Calculated properties

r2SCAN gives Ca1 Ga1 Pt2 Zn1 (space group I-4m2) a states at the Fermi level of 0.36 per eV per atom.
r2SCAN gives Ag1 Fe2 Y5 (space group I4/mcm) an electrons per atom (filled shells, Y 4d) of 2.1, a band centre from the Fermi level (filled shells, Y 4d) of -1.42 eV, an electrons per atom (filled shells, Fe 3d) of 6.8, a band centre from the Fermi level (filled shells, Fe 3d) of -2.30 eV, an electrons per atom (filled shells, Ag 4d) of 9.7 and a band centre from the Fermi level (filled shells, Ag 4d) of -5.17 eV.
r2SCAN gives In2 La1 Ni2 (space group C2/m) a nearest neighbours (Ni–Ni) of 2.51 Å, a nearest neighbours (Ni–In) of 2.64 Å and a nearest neighbours (La–Ni) of 2.73 Å.
r2SCAN gives Ba1 Ge2 Ir1 Sn1 (space group I4mm) a mean Bader charge (Ba) of 1.24 e, a mean Bader charge (Ir) of -1.09 e, a mean Bader charge (Sn) of 0.02 e and a mean Bader charge (Ge) of -0.08 e.